Computed values

Compound, Space group, Case, Method, Remark, Result
"tetragonal ZrO2(001) covered by orthorhombic Ga(001), coincidence cell 3", -, -, r²SCAN+rVV10, -, closest atomic contact across the interface 2.03 Å; interfacial dipole shift 0.0830 eV
"Pmmn Cu3Sn(001) on Fm-3m Be2C(111), fit 2", -, -, r²SCAN+rVV10 with HSE06 band edges, this method failed a lab check: a barrier's change between two metals on one substrate, n-SBH 1.31 eV; p-SBH 0.594 eV
P63mc Ru7B3(0001) on R-3m CdCl2(0001), -, -, r²SCAN+rVV10, -, closest atomic contact across the interface 2.45 Å; interfacial dipole shift 0.600 eV
Hf3CN, "R3m, rhombohedral", -, r²SCAN+rVV10, -, cell volume per atom 14.3 Å³ per atom
In0.6875Ga0.3125As0.8125P0.1875/In0.4375Al0.5625As0.5P0.5 interface (substrate: InP(001)), -, -, HSE06 + spin-orbit coupling, -, conduction band lineup (second layer measured from the first layer) 0.736 eV; valence band lineup (first layer measured from the second layer) 0.354 eV; calculated band gap Eg of the first layer 0.660 eV; calculated band gap Eg of the second layer 1.75 eV
NaSbO3/AgNbO3 on LSAT(001), -, -, a dielectric-dependent hybrid + spin-orbit coupling, -, valence band lineup (first layer measured from the second layer) -1.85 eV; calculated band gap Eg of the first layer 3.63 eV; calculated band gap Eg of the second layer 2.04 eV
cubic PtP2(110)/orthorhombic MoO3(100) junction, -, -, r²SCAN+rVV10 with HSE06 band edges, -, valence band lineup (film measured from the substrate) 2.37 eV; conduction band lineup (film measured from the substrate) 0.923 eV
SnO2-ended cubic perovskite-structured BaSnO3(001)–Ir(001) interface, -, -, r²SCAN+rVV10, this method failed a lab check: a work of adhesion's change between two substrates, ideal work of separation (W_sep) 2.33 J/m²; work of adhesion (capped at twice the metal surface energy) 2.33 J/m²; Young–Dupré contact angle 110 °
"Fm-3m MgO(100) on Cmce LaOS(110), fit 2", -, -, r²SCAN+rVV10 with HSE06 band edges, -, valence band lineup (film measured from the substrate) -2.72 eV; conduction band lineup (film measured from the substrate) 1.46 eV
Tl5Pb2Cd6Te5F11, "P-4m2, tetragonal", no spin, r²SCAN+rVV10, -, volumetric mass density 7.06 g/cc; cohesive energy 3.23 eV atom⁻¹
cubic TaN(100) covered by W(100) [Im-3m], -, -, r²SCAN+rVV10, -, separation work 6.41 J/m²; closest atomic contact across the interface 2.14 Å; work function of the film minus that of the substrate 1.10 eV
orthorhombic Bi2TeO6(010) covered by cubic LiF(100), -, -, r²SCAN+rVV10, -, separation work 0.641 J/m²; closest atomic contact across the interface 1.96 Å; interfacial dipole shift -0.879 eV
R-3c Ni3C(10-14) on Fd-3m Si(110), -, -, r²SCAN+rVV10, -, closest atomic contact across the interface 2.21 Å; interfacial dipole shift -0.737 eV
PtGe2 on GaSb(001), -, -, r²SCAN with HSE06 band edges, this method failed a lab check: a barrier's change between two contacts on one III–V crystal; this method failed a lab check: a barrier's change between two nitrides or other such compounds on Si or Ge, n-SBH 0.399 eV; p-SBH 0.139 eV
ThPa3Hf2Si2N4, "I-4m2, tetragonal", -, r2SCAN, -, net magnetic moment μ 0.00 Bohr magnetons per atom
cubic LiCl(100) covered by cubic LuPd(100), -, -, r²SCAN+rVV10, this method failed a lab check: work of separation, separation work 0.457 J/m²